Computed values

## amorphous InGaZnO4 of low density (5.53 g/cm³), O atom (bonded to 1 Ga and 3 Zn; 2.75 Å from the defect) at an O vacancy holding one H (charge +1; as H on metal; the missing O was bonded to 1 In, 1 Ga and 1 Zn; nearest metals Ga at 1.7 Å, Zn at 2.0 Å, In at 2.3 Å, Ga at 2.8 Å and Ga at 3.3 Å)
DFT-r2SCAN results
remark: not checked against measurements; a learned potential made the glass; includes a lasting rearrangement of the glass; without the cell's charged background, about 0.2 eV higher per unit of positive charge; with the core hole its sign may differ
initial-state O 1s binding-energy shift (relative to its element's mean in the defect-free film): 0.49 eV
initial-state O 1s binding-energy shift (relative to the same atom without the defect): 0.23 eV

## α-cristobalite SiO2(101) with 4.9 single silanols per nm², band of the O-H stretch of OH bonded to Si (4 modes per cell), 1.6 nm² cell
r²SCAN+rVV10 results
remark: not checked against measurements
infrared intensity (per cell, field normal to the surface): 14 km/mol

## M-phase (P21/c) HfO2 (111) film with 5 layers of metal ions and vacuum on both sides, each surface carrying 1 added HF per 49 Å²
r²SCAN+rVV10 results
remark: not checked against measurements
effective coordination number in cation layer 1 (counted from the surface, mean of both faces): 5.9
effective coordination number in cation layer 2 (counted from the surface, mean of both faces): 6.6
effective coordination number in cation layer 3 (counted from the surface, mean of both faces): 6.8